cubic Tm-Tl compound TmTl<sub>7</sub> in Fm-3m
functional: PBEsol, quasi-harmonic to first order
direction-averaged linear CTE at 300 K from PBEsol: 25.5 ×10⁻⁶ K⁻¹
average Grüneisen parameter at 300 K (PBEsol): 2.26

orthorhombic K1 O6 Se2 Y1 in Pnma
functional: DFT-HSE06
theoretical bandgap energy: 5.71 eV

cubic As1 Na3 S3 in P2<sub>1</sub>3
functional: DFT-r2SCAN
hydrostatic piezoelectric coefficient d<sub>h</sub>: 0.0 pC/N
highest piezoelectric charge constant in shear: 6.3 pC/N
maximum thickness-shear electromechanical coupling coefficient k²: 0.7 %

CsK2Au3Bi2 in R-3m
functional: r2SCAN+rVV10
enthalpy of formation: -0.44 eV atom⁻¹

hexagonal scandium magnesium aluminum boride ScMg<sub>6</sub>AlB<sub>4</sub> in P-6m2
functional: DFT-r2SCAN
theoretical density: 2.32 g/cm^3
energy relative to competing phases: 36 meV atom⁻¹
E<sub>coh</sub> per atom: 3.80 eV atom⁻¹
total DOS at the Fermi energy: 0.31 per eV per atom

monoclinic Er2 O1 S2 in P2<sub>1</sub>/c
functional: DFT-HSE06
remark: 4f levels left out
theoretical bandgap energy: 3.63 eV

hexagonal sodium strontium phosphide NaSrP in P-62m
functional: r2SCAN+rVV10
Fröhlich polaron coupling constant α<sub>e</sub> of conduction-band electrons: 1.05
binding energy of the large electron polaron: 34.7 meV
Fröhlich α<sub>h</sub>: 1.29
large hole polaron binding energy: 42.6 meV
mean LO-phonon energy E<sub>LO</sub>: 33 meV
static dielectric constant ε<sub>0</sub> in the Fröhlich polaron model: 15.3

orthorhombic Be1 Br1 P1 Zn1 in I2<sub>1</sub>2<sub>1</sub>2<sub>1</sub>, temperature: 300
functional: PET-MAD, anharmonic (SCPH), on a structure that the potential relaxed and DFT didn't
minimum static SCPH frequency in the supercell at 300 K with a machine-learning interatomic potential: -100 cm^-1
lowest cell-doubling ω<sub>static</sub> (SCPH, 300 K, MLIP): -100 cm^-1
static frequency of the lowest-lying zone-centre optic mode, provided it is polar, at 300 K by SCPH with a machine-learning interatomic potential: -87 cm^-1
anharmonicity measure σ^A at 300 K (SCPH, MLIP): 0.35